At the r2SCAN level, AgPtScY (space group P4mm, No. 99) shows an ωp of 5.44 eV, a root-mean-square Fermi velocity of 5.50 ×10⁵ m/s, a ρ0λ product of 9.66 ×10⁻¹⁶ Ω m², a ħω_p,min of 5.08 eV, a largest principal value of ωp of 5.62 eV and a ρ × λ (best axis) of 9.24 ×10⁻¹⁶ Ω m².

At the r2SCAN level, Hf8C4N3 (space group C2/m, No. 12) shows an ωp of 3.77 eV, a root-mean-square Fermi velocity of 5.80 ×10⁵ m/s, a ρ0λ product of 21.8 ×10⁻¹⁶ Ω m², a ħω_p,min of 3.58 eV, a largest principal value of ωp of 4.03 eV and a ρ × λ (best axis) of 19.5 ×10⁻¹⁶ Ω m².